Compound & Case & Functional & Remark & Change in the ferromagnetic slab's spin moment on coating [μB per molecule] \\
\hline
pristine Co(0001) & ordered monolayer of the amine C6H7N (R-NH2 → RNH2*, R = phenyl), 2-molecule cell, 3.81 molecules/nm² & rev-vdW-DF2 & not checked against measurements; uncertain by about 0.2 μB & -0.2 \\